Simulation summary

compound, space group, case, functional, remark, result
HfS3, P21/m, "Lu substituting for Hf, 1 in 8", LDA, doubtful, net spin moment of the cell 0.001 μB; largest spin moment on one atom 0.000 μB
Ba₅SnS₆(010) surface, "C2/m, no. 12", 13.3 Å film, HSE06, -, mean distance to the nearest neighbour 2.931 Å; distance between the film's outermost nuclei 11.06 Å; shortest distance between two atoms 2.645 Å
Pt5Ag6, C2/m, "(001) surface, 13.3 Å film", EAM (force field), -, surface energy 1.43 J/m2
Ba₂SnBiO₆, "Fm3̄m, no. 225", "neutral Vac_Ba center, 40-atom cell, from the pure elements", r²SCAN, -, formation energy 6.89 eV
Ga₅As₄Sb(100) surface, "I4̄, no. 82", 9.1 Å film, GGA-PBEsol, -, surface energy 0.87 J/m2
Cd₂CuP₂O₈(001) surface, "P1̄, no. 2", 13.0 Å film, r²SCAN+D3(BJ)-ATM, -, net magnetic moment 0.08 μB/atom
WPt₃(100) surface, "Pmmn, no. 59", 6.8 Å film, HSE06, doubtful: it includes the strain energy of another functional's geometry, surface energy 2.15 J/m2
Ga₂Al₂N₃P, "R3m, no. 160", -, v2-sregTM, -, density of states within about 0.4 eV of the Fermi level 0.096 states/eV per atom